Computed values

Within transition-state theory on HSE06-D3(BJ)//r²SCAN+rVV10 with a ωB97M-V cluster correction, the etch step (*O)3Si(CH3) + HCl(g) → (*O)3SiCl + CH4(g) (HCl replacing CH3) on amorphous SiO₂ surface bearing 4.1 Si-CH₃ groups per square nanometer (at the silicon atom originally bound to oxygen at 1.61, 1.64 and 1.66 Å and to carbon at 1.84 Å, with the 1.84 Å bond being cleaved, 1.45 nm² slab model) (remark: r2SCAN+rVV10 missed its lab check on barriers; may include the release of crowding strain; one patch of a glass that a learned potential made; one site of one small amorphous model) is found to have a log10 of the rate of crossing the barrier in s⁻¹ (from the gas at 1 Torr, per free site, 25 °C) of -31.7, a log10 of the rate of crossing the barrier in s⁻¹ (from the gas at 1 Torr, per free site, 250 °C) of -17.0, a log10 of the rate of crossing the barrier in s⁻¹ (from the gas at 1 Torr, per free site, 600 °C) of -9.0, a log10 of the rate constant of crossing the barrier in s⁻¹ (from the adsorbed state, 25 °C) of -28.1, a log10 of the rate constant of crossing the barrier in s⁻¹ (from the adsorbed state, 250 °C) of -11.0 and a log10 of the rate constant of crossing the barrier in s⁻¹ (from the adsorbed state, 600 °C) of -1.9.
The etch step F2(g) → F (on a further Si) + F (on its neighbour Si and a further Si), with the surface's Si-Si parted (the first reaction of F2 near the Si-Si back bond of (*Si)3SiF) on Si(111) with one F on each top Si atom (A = 1.15 nm² per surface cell) was studied in transition-state theory on r²SCAN+rVV10 (remark: this method missed its lab check on barriers; another bond may react more easily), where its log10 of the rate of crossing the barrier in s⁻¹ (from the gas at 1 Torr, per free site, 25 °C) equals 1.3, its log10 of the rate of crossing the barrier in s⁻¹ (from the gas at 1 Torr, per free site, 250 °C) equals 2.1, its log10 of the rate of crossing the barrier in s⁻¹ (from the gas at 1 Torr, per free site, 600 °C) equals 2.7 and its log10 of the rate constant of crossing the barrier in s⁻¹ (from the adsorbed state, 25 °C) equals 8.7.
The etch step (*Si)2(*SiCl)GeCl + HCl(g) → (*Si)2GeCl2 + *SiHCl (HCl breaking the Ge-Si dimer bond) on Si₀.₅Ge₀.₅(100)-(2×1), with one Cl on each dimer atom (starting geometry around one Ge atom: Ge-Cl bond of 2.16 Å, Ge-Si bonds of 2.40, 2.41 and 2.46 Å, in a cell of 1.22 nm²) was studied in transition-state theory on rev-vdW-DF2//r²SCAN+rVV10 (remark: r2SCAN+rVV10 missed its lab check on barriers; one random arrangement of the alloy), where its log10 of the rate of crossing the barrier in s⁻¹ (from the gas at 1 Torr, per free site, 25 °C) equals -20.9, its log10 of the rate of crossing the barrier in s⁻¹ (from the gas at 1 Torr, per free site, 250 °C) equals -10.8, its log10 of the rate of crossing the barrier in s⁻¹ (from the gas at 1 Torr, per free site, 600 °C) equals -5.3 and its log10 of the rate constant of crossing the barrier in s⁻¹ (from the adsorbed state, 25 °C) equals -14.0.
The etch step (*Ge)(*GeH)2GeH + HBr(g) → (*Ge)(*GeH)GeHBr + *GeH2 (HBr breaking the Ge-Ge chain bond) on H-terminated Ge(110) (one H per surface Ge atom) (1.36 nm² slab model) was studied in transition-state theory on rev-vdW-DF2//r²SCAN+rVV10 (remark: r2SCAN+rVV10 missed its lab check on barriers), where its log10 of the rate of crossing the barrier in s⁻¹ (from the gas at 1 Torr, per free site, 25 °C) equals -20.2, its log10 of the rate of crossing the barrier in s⁻¹ (from the gas at 1 Torr, per free site, 250 °C) equals -10.1, its log10 of the rate of crossing the barrier in s⁻¹ (from the gas at 1 Torr, per free site, 600 °C) equals -4.6, its log10 of the rate constant of crossing the barrier in s⁻¹ (from the adsorbed state, 25 °C) equals -13.4 and its log10 of the rate constant of crossing the barrier in s⁻¹ (from the adsorbed state, 250 °C) equals -2.3.